Computed values

LaAgPb [P6_3mc] / r²SCAN / imaginary dielectric function ε_2 (interband only) at 0.5 eV 7.1 / imaginary dielectric function ε_2 (interband only) at 0.75 eV 17 / imaginary dielectric function ε_2 (interband only) at 1 eV 19 / imaginary dielectric function ε_2 (interband only) at 1.25 eV 19 / imaginary dielectric function ε_2 (interband only) at 1.5 eV 33 / imaginary dielectric function ε_2 (interband only) at 2 eV 26
La8IrAl2 [C2/m] / r²SCAN / imaginary dielectric function ε_2 (interband only) at 3 eV 11 / imaginary dielectric function ε_2 (interband only) at 5 eV 5.8
IrInSn3 [Pmma] / r²SCAN / imaginary dielectric function ε_2 (interband only) at 3 eV 14 / imaginary dielectric function ε_2 (interband only) at 5 eV 8.3
Nb2Al3 [Fdd2] / r²SCAN / imaginary dielectric function ε_2 (interband only) at 0.5 eV 58 / imaginary dielectric function ε_2 (interband only) at 0.75 eV 39 / imaginary dielectric function ε_2 (interband only) at 1 eV 27 / imaginary dielectric function ε_2 (interband only) at 1.25 eV 22 / imaginary dielectric function ε_2 (interband only) at 1.5 eV 20 / imaginary dielectric function ε_2 (interband only) at 2 eV 18
FeNi9Al2 [P4/mmm] / r²SCAN / imaginary dielectric function ε_2 (interband only) at 3 eV 11 / imaginary dielectric function ε_2 (interband only) at 5 eV 5.7
Ba2Zn5Si [Cmcm] / r²SCAN / imaginary dielectric function ε_2 (interband only) at 0.5 eV 74 / imaginary dielectric function ε_2 (interband only) at 0.75 eV 44 / imaginary dielectric function ε_2 (interband only) at 1 eV 38 / imaginary dielectric function ε_2 (interband only) at 1.25 eV 29 / imaginary dielectric function ε_2 (interband only) at 1.5 eV 24 / imaginary dielectric function ε_2 (interband only) at 2 eV 18
Ni2ZnSi [P4/mmm] / r²SCAN / imaginary dielectric function ε_2 (interband only) at 3 eV 11 / imaginary dielectric function ε_2 (interband only) at 5 eV 8.0
Y3Mg3IrZn2 [P-62m] / r²SCAN / imaginary dielectric function ε_2 (interband only) at 0.5 eV 50 / imaginary dielectric function ε_2 (interband only) at 0.75 eV 41 / imaginary dielectric function ε_2 (interband only) at 1 eV 42 / imaginary dielectric function ε_2 (interband only) at 1.25 eV 23 / imaginary dielectric function ε_2 (interband only) at 1.5 eV 17 / imaginary dielectric function ε_2 (interband only) at 2 eV 13
Hg4TeSe2S [I-42m] / r2SCAN+rVV10 / imaginary dielectric function ε_2 (interband only) at 3 eV 6.9 / imaginary dielectric function ε_2 (interband only) at 5 eV 7.4
Ti2CBi [Pmmn] / r2SCAN+rVV10 / imaginary dielectric function ε_2 (interband only) at 0.5 eV 29 / imaginary dielectric function ε_2 (interband only) at 0.75 eV 34 / imaginary dielectric function ε_2 (interband only) at 1 eV 29 / imaginary dielectric function ε_2 (interband only) at 1.25 eV 22 / imaginary dielectric function ε_2 (interband only) at 1.5 eV 20 / imaginary dielectric function ε_2 (interband only) at 2 eV 16
Rh2PdSi [P4/mmm] / r²SCAN / imaginary dielectric function ε_2 (interband only) at 3 eV 12 / imaginary dielectric function ε_2 (interband only) at 5 eV 6.6
Sc2FePd [P4/mmm] / r²SCAN / imaginary dielectric function ε_2 (interband only) at 0.5 eV 20 / imaginary dielectric function ε_2 (interband only) at 0.75 eV 23 / imaginary dielectric function ε_2 (interband only) at 1 eV 29 / imaginary dielectric function ε_2 (interband only) at 1.25 eV 27 / imaginary dielectric function ε_2 (interband only) at 1.5 eV 20 / imaginary dielectric function ε_2 (interband only) at 2 eV 12
MgHfRhIn [P4mm] / r²SCAN / imaginary dielectric function ε_2 (interband only) at 0.5 eV 38 / imaginary dielectric function ε_2 (interband only) at 0.75 eV 42 / imaginary dielectric function ε_2 (interband only) at 1 eV 35 / imaginary dielectric function ε_2 (interband only) at 1.25 eV 28 / imaginary dielectric function ε_2 (interband only) at 1.5 eV 24 / imaginary dielectric function ε_2 (interband only) at 2 eV 28
SrRuPdGe2 [I-4m2] / r²SCAN / imaginary dielectric function ε_2 (interband only) at 3 eV 12 / imaginary dielectric function ε_2 (interband only) at 5 eV 5.3
LaCoAl5 [P4/mmm] / r²SCAN / imaginary dielectric function ε_2 (interband only) at 0.5 eV 21 / imaginary dielectric function ε_2 (interband only) at 0.75 eV 24 / imaginary dielectric function ε_2 (interband only) at 1 eV 24 / imaginary dielectric function ε_2 (interband only) at 1.25 eV 25 / imaginary dielectric function ε_2 (interband only) at 1.5 eV 20 / imaginary dielectric function ε_2 (interband only) at 2 eV 19
Ti6Sn2As [P-62m] / r²SCAN / imaginary dielectric function ε_2 (interband only) at 3 eV 15 / imaginary dielectric function ε_2 (interband only) at 5 eV 13
Co3Ga [Immm] / r²SCAN / imaginary dielectric function ε_2 (interband only) at 3 eV 12 / imaginary dielectric function ε_2 (interband only) at 5 eV 6.0
Sc3CuAu2Zn3 [P-62m] / r²SCAN / imaginary dielectric function ε_2 (interband only) at 3 eV 10 / imaginary dielectric function ε_2 (interband only) at 5 eV 6.8
YbNiGa [Pnma] / r²SCAN / imaginary dielectric function ε_2 (interband only) at 3 eV 10 / imaginary dielectric function ε_2 (interband only) at 5 eV 5.0
monoclinic Ce3Al / r²SCAN / imaginary dielectric function ε_2 (interband only) at 0.5 eV 95 / imaginary dielectric function ε_2 (interband only) at 0.75 eV 71 / imaginary dielectric function ε_2 (interband only) at 1 eV 52 / imaginary dielectric function ε_2 (interband only) at 1.25 eV 40 / imaginary dielectric function ε_2 (interband only) at 1.5 eV 37 / imaginary dielectric function ε_2 (interband only) at 2 eV 27
CaIrZn4 [Pmma] / r²SCAN / imaginary dielectric function ε_2 (interband only) at 3 eV 8.4 / imaginary dielectric function ε_2 (interband only) at 5 eV 5.1
InTi3Se6 [P-3m1] / r2SCAN+rVV10 / imaginary dielectric function ε_2 (interband only) at 0.5 eV 16 / imaginary dielectric function ε_2 (interband only) at 0.75 eV 21 / imaginary dielectric function ε_2 (interband only) at 1 eV 17 / imaginary dielectric function ε_2 (interband only) at 1.25 eV 14 / imaginary dielectric function ε_2 (interband only) at 1.5 eV 17 / imaginary dielectric function ε_2 (interband only) at 2 eV 11
Ti5Ta5Ge6 [Amm2] / r²SCAN / imaginary dielectric function ε_2 (interband only) at 0.5 eV 68 / imaginary dielectric function ε_2 (interband only) at 0.75 eV 40 / imaginary dielectric function ε_2 (interband only) at 1 eV 29 / imaginary dielectric function ε_2 (interband only) at 1.25 eV 26 / imaginary dielectric function ε_2 (interband only) at 1.5 eV 23 / imaginary dielectric function ε_2 (interband only) at 2 eV 23
ScNi4B4 [P4_2/nmc] / r²SCAN / imaginary dielectric function ε_2 (interband only) at 3 eV 8.1 / imaginary dielectric function ε_2 (interband only) at 5 eV 9.1
LaPaPt2Ge2 [P-3m1] / r²SCAN / imaginary dielectric function ε_2 (interband only) at 0.5 eV 71 / imaginary dielectric function ε_2 (interband only) at 0.75 eV 35 / imaginary dielectric function ε_2 (interband only) at 1 eV 28 / imaginary dielectric function ε_2 (interband only) at 1.25 eV 23 / imaginary dielectric function ε_2 (interband only) at 1.5 eV 17 / imaginary dielectric function ε_2 (interband only) at 2 eV 14
Sc2HfZn2 [Cmcm] / r²SCAN / imaginary dielectric function ε_2 (interband only) at 0.5 eV 46 / imaginary dielectric function ε_2 (interband only) at 0.75 eV 28 / imaginary dielectric function ε_2 (interband only) at 1 eV 26 / imaginary dielectric function ε_2 (interband only) at 1.25 eV 23 / imaginary dielectric function ε_2 (interband only) at 1.5 eV 22 / imaginary dielectric function ε_2 (interband only) at 2 eV 20
TaRh4Zn3 [P4/mmm] / r²SCAN / imaginary dielectric function ε_2 (interband only) at 3 eV 20 / imaginary dielectric function ε_2 (interband only) at 5 eV 8.7
HfOsAs [P-62m] / r²SCAN / imaginary dielectric function ε_2 (interband only) at 0.5 eV 44 / imaginary dielectric function ε_2 (interband only) at 0.75 eV 26 / imaginary dielectric function ε_2 (interband only) at 1 eV 29 / imaginary dielectric function ε_2 (interband only) at 1.25 eV 27 / imaginary dielectric function ε_2 (interband only) at 1.5 eV 20 / imaginary dielectric function ε_2 (interband only) at 2 eV 18
La2Pd2In [P4/mbm] / r²SCAN / imaginary dielectric function ε_2 (interband only) at 3 eV 12 / imaginary dielectric function ε_2 (interband only) at 5 eV 7.4
CaTlH [P4/nmm] / r²SCAN / imaginary dielectric function ε_2 (interband only) at 3 eV 14 / imaginary dielectric function ε_2 (interband only) at 5 eV 2.7
La2PdPtSi4 [Amm2] / r²SCAN / imaginary dielectric function ε_2 (interband only) at 3 eV 11 / imaginary dielectric function ε_2 (interband only) at 5 eV 7.8
BaAu2Si [Pm] / r²SCAN / imaginary dielectric function ε_2 (interband only) at 0.5 eV 23 / imaginary dielectric function ε_2 (interband only) at 0.75 eV 16 / imaginary dielectric function ε_2 (interband only) at 1 eV 18 / imaginary dielectric function ε_2 (interband only) at 1.25 eV 19 / imaginary dielectric function ε_2 (interband only) at 1.5 eV 16 / imaginary dielectric function ε_2 (interband only) at 2 eV 15